With r2SCAN, we obtain for B on In's site at the inversion domain boundary of the type IDB* on (10-10) in InN (P63mc) (charge 0) a boron Bader net charge at the nearest site to the fault plane of 2.22 e, a nearest-neighbour distance of B at the site closest to the fault plane of 1.534 Å, a Bader charge of B far from the fault of 2.23 e, a shortest bond length of B in the bulk-like region away from the fault of 1.538 Å and a defect relaxation volume away from the fault, in the bulk-like region of -19.1 Å3.
With ωB97M-V//r2SCAN+rVV10, we obtain for the reaction BuSH → SBu* + H* (by S-H scission; BuSH = butanethiol) on (001)-oriented monoclinic HfO<sub>2</sub> with an aminated surface of 3.8 NH<sub>2</sub> bridges and 3.8 OH bridges per nm² (slab cell with a surface area of 1.06 nm²) (remark: not checked against measurements; the slab has a lower form) a reaction energy from the separated reactants to the adsorbed products, with the surface annealed of -0.83 eV.
Calculations on substitutional chlorine in cubic diamond (carbon) (charge -1, spin 1, about C2v symmetry) with HSE06 yield a total spin population on the C atoms of 1.63 electrons and a total spin population on the Cl atoms of 0.37 electrons.
With RPBE + dilute-defect thermodynamics, we obtain for a silicon self-interstitial in rhodium silicide (Rh<sub>2</sub>Si) (Pnma) (Si interstitial forming a Si-Rh dumbbell on an Rh lattice site, lowest found) (remark: not checked against measurements) an E<sub>f</sub>^eff (300 °C, stoichiometric) of 3.65 eV, an Arrhenius formation energy at 300 °C in Rh-rich material (0.2 at.% excess Rh) of 4.54 eV and an Arrhenius formation energy at 300 °C in Si-rich material (0.2 at.% excess Si) of 1.95 eV.
Calculations on substitutional Se at the W site in a freestanding 2H-WSe<sub>2</sub> monolayer under a tensile biaxial strain of 2% with dielectric-dependent range-separated hybrid r2SCAN (remark: such values missed their lab check) yield a (1+/0) donor level above the valence band of 0.46 eV, a (1+/0) donor level below the conduction band of 1.83 eV, an ε(+1/0) vs. vacuum of -5.39 eV, a (0/1−) acceptor level above the valence band of 1.60 eV, a (0/1−) acceptor level below the conduction band of 0.69 eV and an ε(0/-1) vs. vacuum of -4.25 eV.
Calculations on the loss of one H atom from adsorbed NH<sub>2</sub>N to the Mo(321) surface, leaving NHN* and H* with rev-vdW-DF2 (remark: not checked against measurements) yield a surface reaction energy ΔE, each adsorbate in its own cell of -0.56 eV.
Calculations on TS1 for B-N cleavage of B(OH)<sub>2</sub>-NHSiH<sub>3</sub> (SiBN cluster model) by HF + H<sub>3</sub>O⁺ in aqueous solution (3 further explicit waters, etchant at 1 mol/L, its parts already together, associative path; at this point: B-F forms and H transfer) with B3LYP-D4/C-PCM yield a B(central)–N(leaving) bond length of 1.548 Å, a magnitude of the imaginary vibrational frequency of 222 cm-1, a length of the forming B–F bond of 2.135 Å and a bond angle between the attacking and departing groups of 89 deg.
With PBEsol + Boltzmann transport with a constant relaxation time, we obtain for barium palladium phosphide (BaPd<sub>2</sub>P<sub>2</sub>) (P4/mmm) (r2SCAN lattice parameters and atomic positions) (remark: the same calculation in r2SCAN missed its lab check on Hall coefficients for a constant mean free path; so anisotropic that a polycrystal's value can lie far from the mean) a normal Hall coefficient at 295 K (low field along a, negative for n-type conduction) of 3.64 ×10⁻¹⁰ m³/C, a normal Hall coefficient at 295 K in a weak magnetic field parallel to c (negative for n-type conduction) of -1.88 ×10⁻¹⁰ m³/C and an orientationally averaged weak-field ordinary Hall coefficient at 295 K of 1.80 ×10⁻¹⁰ m³/C.
Calculations on interstitial O in amorphous In-Ga oxide (In:Ga = 2:1) (at a site where it rests at charge 0 as a peroxide ion, with O bonded to In at 2.10 Å, In at 2.12 Å, and O bonded to In at 2.27 Å, In at 2.33 Å) with HSE06 (remark: a learned potential made the glass; not checked against measurements, and a related check on crystals missed; a single hole may be bound too weakly; one site in one model) yield a (0/1−) acceptor level below the conduction band of 0.28 eV, a (1−/2−) double acceptor level below the conduction band of 1.23 eV, a (0/1−) acceptor level above the valence band of 2.23 eV and a (1−/2−) double acceptor level above the valence band of 1.29 eV.
Calculations on gaseous Ru(OMe)3 (name: trimethoxoruthenium) with ωB97M-V//ωB97X-D3(BJ) (remark: not checked against measurements; far from the other functionals) yield a first vertical ionization energy of 8.08 eV.
Calculations on randomly placed interstitial O atoms in zirconium trialuminide (Al<sub>3</sub>Zr) (I4/mmm) (Al3Zr-type structure, defect concentration 2.9 per 100 sites of the host lattice, static atoms, direction-averaged) with LDA + Kubo-Greenwood on PBEsol geometries (remark: not checked against measurements) yield a ρ<sub>res</sub> of 84.6 μΩ cm and a concentration-normalised residual resistivity of the defects of 29 μΩ cm per % of sites.
With ωB97M-V/SMD//B3LYP-D4, we obtain for the aqueous etch step in which water breaks the Si-H bond of SiH(SiH<sub>3</sub>)<sub>2</sub>-H (cluster model for silicon) with the aid of H<sub>3</sub>PO<sub>4</sub> (reactants plus 3 explicit H2O, etchant conc. 1 M, direct non-adduct route) (remark: this method missed its lab check; the change with temperature is unreliable) an effective activation Gibbs energy at 80 °C (maximum rise above the lowest preceding minimum, reactants included) of 144.4 kJ mol⁻¹, a log₁₀(k<sub>TST</sub>/s⁻¹) per bond (80 °C, [etchant] = 1 M) of -8.5, an effective activation Gibbs energy at 160 °C (maximum rise above the lowest preceding minimum, reactants included) of 159.9 kJ mol⁻¹ and a log₁₀(k<sub>TST</sub>/s⁻¹) per bond (160 °C, [etchant] = 1 M) of -6.3.